MgZn₇SeTe₇ (space group Cm, monoclinic), V_Te (q = 0) center (site 7 of 7), 32-atom supercell, referenced to the pure elements by r²SCAN -> defect formation energy 3.4 eV
Sr₄Mg₃ (space group P6/mmm, hexagonal), Oᵢ (q = 0) center, 42-atom supercell, Mg-rich conditions by GGA-PBEsol -> defect formation energy -5.5 eV
SnGeO3 (space group R-3), sheet, 1 layer by r2SCAN+rVV10 -> ⟨dNN⟩ 1.935 Å, distance between the outermost atomic planes 4.410 Å, unit-cell parameter a 4.919 Å
CeFe₄As₁₂ (space group Im3̄, cubic), V_Fe (q = 0) center, 34-atom supercell, referenced to the pure elements by MACE-MPA-0 (machine-learned potential) -> defect formation energy 2.5 eV
Hf₄SiP (space group P4/mcc, tetragonal), (1 0 1) face, t_film = 8.1 Å by r2SCAN+SOC (remark: doubtful: it includes the strain energy of another functional's geometry) -> surface formation energy 2.2 J m-2
Cd4HgO5 (space group C2/m), (100) surface, 4.8 Å film by optPBE-vdW (remark: doubtful: it includes the strain energy of another functional's geometry) -> surface formation energy 1.4 J m-2
In₅GaSe₄S₂ (space group P3m1, trigonal), Cl_S center (site 2 of 2), 1-in-6 replacement by SevenNet-0 (machine-learned potential) (remark: doubtful: it includes the strain energy of another functional's geometry) -> energy of substitution -0.5 eV
TaSnSSe₃, two-dimensional structure by HSE (remark: doubtful) -> work function Φ 5.3 eV
rhombohedral BaBiO₃, Zr_Bi center (site 1 of 2), 1-in-8 replacement by LDA (remark: doubtful: it includes the strain energy of another functional's geometry) -> energy of substitution -8.0 eV
Hg₂Zn₂S₃Se (space group Cm, monoclinic) by WC -> hole effective mass (harmonic mean over directions) 0.173 m_0
SrAuZn₂Sn (space group I4mm, tetragonal), V_Sr (q = 0) center, supercell of 25 atoms by GGA-PBEsol -> density of states within about 0.4 eV of the Fermi energy 0.408 states/eV per atom
Ti₅WGe₂Si₂ (space group Cmmm, orthorhombic), (1 0 0) face, t_film = 5.3 Å by HSE (remark: doubtful: it includes the strain energy of another functional's geometry) -> surface formation energy 2.0 J m-2